Ru(C6H6)(tmm) adsorbed on Ru(0001), tmm: trimethylenemethane / rev-vdW-DF2 / d_min(C–Ru), adsorbate C to surface Ru: 2.26 angstrom / largest Ru-C bond length inside the adsorbate: 2.31 angstrom / r_max(C–C), adsorbate-internal bonds: 1.45 angstrom
InGaZnO₄ in a low-density amorphous state at 5.53 g/cm³, O atom (neighbours Ga at 1.89 Å (which has 5 O), In at 2.08 Å (6 O), In at 2.20 Å (6 O)), quenched structure 1, no defects, broadening of 1 eV, energy axis shifted so the ZnO peak matches experiment / r²SCAN with half a core hole (remark: such values missed their lab check; a learned potential made the glass) / leading-edge position of the O K-edge XAS at σ_abs = 0.25 Mb: 531.10 eV / absorption-weighted mean photon energy ⟨E⟩ at the O K edge from 528 to 548 eV: 538.53 eV / O K-edge XAS peak position (1st of 4 peaks): 533.0 eV / energy of the 2nd of 4 peaks in the O K-edge XANES: 534.6 eV / energy of the 3rd of 4 absorption maxima at the oxygen K edge: 540.1 eV / O K-edge XANES peak energy (peak 4 of 4): 543.8 eV
alpha-Si3N4 (space group P31c), B on N's site, on the 2a site with 3 Si neighbours at a mean 1.73 Å / r2SCAN meta-GGA / Bader charge of the B atom in charge state +2: -0.68 e / Bader charge of the B atom in charge state +1: -1.23 e / Bader charge of the B atom in charge state 0: -1.80 e / Bader charge of the B atom in charge state -1: -2.57 e / Bader charge of the B atom in charge state -2: -3.05 e
Al3Ti (space group I4/mmm), 0.2 at.% excess Ti, D022 structure / r²SCAN + transition-state theory with r²SCAN vibrations (remark: this method missed its lab check on diffusion in compounds) / activation energy for net-transport (non-tracer) diffusion of Al in the basal plane at 300 °C: 2.97 eV / log10 D of Al (D in cm²/s, net transport, not tracer) at 100 °C, perpendicular to the c axis: -41.7 / log10 D of Al (D in cm²/s, net transport, not tracer) at 300 °C, perpendicular to the c axis: -27.7 / log10 D of Al (D in cm²/s, net transport, not tracer) at 400 °C, perpendicular to the c axis: -23.8 / basal-plane Arrhenius prefactor of the net-transport diffusivity of Al, not tracer: 0.03 cm²/s / basal-plane activation volume ΔV* of the net-transport diffusion coefficient of Al (not the tracer coefficient): 0.88 atomic volumes
gas-phase formation of the bare Zn⁺ ion via e⁻ + Zn(NH₂) → Zn⁺ + NH₂ + 2e⁻ / CCSD(T)//ωB97X-D3(BJ) (remark: not checked against measurements) / thermodynamic threshold (T = 0 K): 10.43 eV
an O vacancy with added 2 H near the interface of monoclinic HfO2(001) on amorphous SiO2, 0.5 Å into the monoclinic HfO2 from interface 2 / HISS (remark: one site in one model; the passivant doesn't stay bonded at the defect; a nearby site is lower; a lower state of another sort isn't counted; includes a wider rearrangement of the stack; the same calculation in HSE06 missed its lab check) / (+4/+2) charge transition level above the VBM of monoclinic HfO₂: 2.70 eV
clean TiN(100) slab, C atom (bonded to 2 H, N and C; one of 3 alike) of intact adsorbed NEt3, areal coverage of 0.86 per square nanometer / r²SCAN+rVV10 / smallest bond length d(C–H): 1.09 angstrom / longest C-H bond distance: 1.10 angstrom / length of the C–N bond: 1.48 angstrom / C–C bond length: 1.52 angstrom / height above the topmost non-hydrogen atom of the adsorbate-free surface: 3.0 angstrom
gas-phase dissociation BCl2(Me-amd)⁻ → BCl(Me-amd) + Cl⁻, Me-amd: N,N'-dimethylacetamidinato / ωB97M-V//ωB97X-D3(BJ) (remark: not checked against measurements) / ΔE of dissociation at 0 K: 1.01 eV
thermal ALD of RuAl on Al-terminated RuAl(100) from Ru(chd)(CO)3, then Al(CH3)3, then H2, doses: 10 Pa for 2 s then 100 Pa for 10 s then 100 Pa for 10 s, with 5 s purges, chd: 1,3-cyclohexadiene / a mean-field microkinetic model on RPBE//rev-vdW-DF2 (worse than guessing on published processes) (remark: this model missed its lab check; growth from the precursor alone may be false; the model has no sink for the precursor's carbon, so any that stays limits growth; no growth of RuAl; that may be false, as this functional puts deposition too far uphill; not yet steady) / net Al gain per ALD cycle at a substrate temperature of 300 °C: 0.054 atoms/nm² / net Ru gain per ALD cycle at a substrate temperature of 300 °C: 0.00 atoms/nm²
one Ru atom on free-standing monolayer 1H-MoSe2 with a vacancy of one Mo and three of its Se neighbours (cut from the upper face), where it lands from above, in a periodic sheet of 77 atoms / HSE06+rVV10 on r²SCAN+rVV10 geometries / highest occupied molecular orbital (HOMO) energy with respect to the vacuum on the atom's side of the sheet: -5.43 eV / lowest unoccupied eigenvalue aligned to the electrostatic vacuum potential on the atom's side: -4.59 eV
heavily sulfur-doped InAs (F-43m, 1.1×10²¹ dopant atoms/cm³ on 6.25% of the arsenic sites), periodically repeated neutral impurity, at the pure host's r2SCAN+rVV10 lattice constants, SOC not included / LAK on r²SCAN geometries (remark: not checked against measurements) / ratio of doped to pristine band group velocity at the Fermi level, with supercell folding corrected for: 0.99 / Bloch character of the unfolded band at the Fermi energy: 87 % / sulfur admixture in the band at the Fermi energy: 5.0 % / site-projected band weight at the Fermi surface (replaced atom, before doping): 2.9 %
OH-terminated GaN(0001) with H₂O replacing OH on one in four of the top Ga atoms / PBEsol ΔSCF on r²SCAN+rVV10 geometries (remark: its lab check passed, but had no case like this; the slab has an unscreened polarization field; the surface is metastable, as it has a lower form) / N 1s binding energy (interior line, about 6 Å deep, referenced to the vacuum level, calibrated to one measured line): 402.37 eV
amorphous In-Ga mixed oxide with a molar In-to-Ga ratio of 3:1, O atom (bonded to 3 In and 1 Ga; 1.64 Å from the defect) at an O vacancy (charge +2; the missing O was bonded to 4 In and 1 Ga; nearest metals Ga at 2.2 Å, In at 2.2 Å, In at 2.4 Å, In at 2.5 Å and In at 2.6 Å) / LAK on r²SCAN geometries (remark: such values missed their lab check; a learned potential made the glass; includes a lasting rearrangement of the glass) / ¹⁷O quadrupole coupling C_Q (eQV_zz/h): 2.21 MHz
a shorted capacitor of tetragonal (P4mm) KNbO3 (001) between TiC(001) electrodes, 17 cation planes thick, ending in KO, rock-salt TiC strained to fit the film, abrupt single-domain model, planes counted from the interface that the polarization points away from / r²SCAN+rVV10 (remark: not checked against measurements; the electrode is strained by up to 8.1%) / layer-projected DOS at the Fermi energy, cation layer 7: 0.00032 per eV per cation / layer-projected DOS at the Fermi energy, cation layer 8: 0.036 per eV per cation / layer-projected DOS at the Fermi energy, cation layer 9: 0.0010 per eV per cation / layer-projected DOS at the Fermi energy, cation layer 10: 0.11 per eV per cation / layer-projected DOS at the Fermi energy, cation layer 11: 0.0026 per eV per cation / layer-projected DOS at the Fermi energy, cation layer 12: 0.23 per eV per cation
amorphous Al₂O₃ with 7.2 OH/nm², reaction OH* + BuCCH → C6H9* + H2O (BuCCH = 1-hexyne), lateral cell area: 1.11 nm² / r²SCAN+rVV10 (remark: one patch of a glass that a learned potential made; the slab has a lower form) / d_TS(H–O) of the bond formed in the reaction: 1.12 angstrom / d_TS(Al–C) of the bond formed in the reaction: 2.65 angstrom / d_TS(C–H) of the bond cleaved in the reaction: 1.47 angstrom / TS imaginary frequency (lower bound): 184 1/cm
model native oxide of Mo: a-MoO₃, 4.1 OH nm⁻², MoO2Cl2 adsorbed, A = 1.46 nm², P = 10 Pa / transition-state theory on r²SCAN+rVV10 (remark: not checked against measurements; one patch of a glass that a learned potential made) / log10 of the equilibrium fractional coverage by the intact molecule at 250 °C, ignoring reactions: -5.4